r²SCAN + spin-orbit coupling gives holes in Ga7AlSb8 in F-43m (remark: The undoped crystal's own electrons and holes change the coefficient by 10 μV/K or more up to 10¹⁸ per cm³ at 600 K and up to 10¹⁹ at 900 K, and the second set's often at heavier doping and lower temperature too. Those values, of which some even have their sign reversed, hang on the gap, and on giving electrons and holes the same relaxation time. r2SCAN usually makes a gap too narrow. HSE06 gives these bands a gap of 0.76 eV) a thermoelectric power (TEP) at 900 K with doping of 1e+18 per cubic centimetre of -60 μV/K, a thermoelectric power (TEP) at 900 K with doping of 1e+19 per cubic centimetre of 297 μV/K and a thermoelectric power (TEP) at 900 K with doping of 1e+20 per cubic centimetre of 181 μV/K. r2SCAN gives AgInSiS$_{4}$ in I$\bar{4}$ a max. longitudinal piezo coefficient e of 0.27 C m⁻², a piezoelectric coefficient d$_{33}$ maximized over crystal orientation of 7.2 pC/N, a largest shear piezoelectric strain coefficient of 18.7 pC/N, a hydrostatic charge coefficient d$_{h}$ (absolute value) of 0.0 pC/N, a maximum longitudinal piezoelectric voltage coefficient g$_{33}$* of 89.0 mV m/N and a square of the maximum thickness-mode electromechanical coupling factor of 1.5 %.